First-principles data

- CdSnS in P21/m: r²SCAN+rVV10 formation energy -0.2 eV/atom
- LaCuSe2 in P21/c: r²SCAN+rVV10 density 6.52 g/cm³, energy above competing phases -13 meV/atom, cohesive energy 4.99 eV/atom [lab value: density = 6.65 g/cm³ (monoclinic, X-ray)]
- Cr4Al13Si4 in F-43m, compare: mixture: PBEsol volume in PBEsol 15.09 Å³ per atom, formation energy in PBEsol -0.197 eV per atom, largest moment on an atom in PBEsol 0.26 μB
- Mg3Ga2Se6 in R3: r²SCAN+rVV10 formation energy -1.1 eV/atom
- Ca2ZrO4 in Pbca: r²SCAN+U, scaled to measurement energy of Mn²⁺'s emission from r2SCAN+U 2.02 eV
- ScTiSb in P4/nmm, (001) surface: the study of adsorption in BEEF-vdW (on RPBE's structures) spread of the adsorption energy of O over BEEF-vdW's ensemble 0.47 eV
- Co3Al2Si in P4/mmm, compare: elements: RPBE volume in RPBE 11.58 Å³ per atom, formation energy in RPBE -0.535 eV per atom, largest moment on an atom in RPBE 0.57 μB
- Be26SbSe27 in F-43m: r²SCAN volume 18 Å³/atom
- Ca32Ti7WN32 in P1: r²SCANh theoretical band gap 0.6 eV
- Cs2Mg2Te3 in C2/m: DD-RSH-CAM with spin-orbit coupling theoretical band gap 3.2 eV
- Ti3P in P42/n: r²SCAN formation energy -0.9 eV/atom
- Sc3Ni2(1-20) surface in P-1, without spin polarization: r²SCAN surface energy 1.4 J/m2
- Ca3NF3 in Pm-3m: an optimally tuned hybrid theoretical band gap 4.3 eV
- MgHg2Cd2Se5 in I-4m2, F interstitial (F_i): a hydrogen-like model (on r²SCAN+rVV10's band mass) (remark: a hydrogen-like estimate) defect's acceptor level, above the valence-band top 0.06 eV, defect's deepest level, from the nearer band edge 0.06 eV
- ilmenite-type ZnTiO3: HSE06 magnetic moment 0.0 μB/atom
- CdZn3S4 in P-43m: r²SCAN+rVV10 volume 21 Å³/atom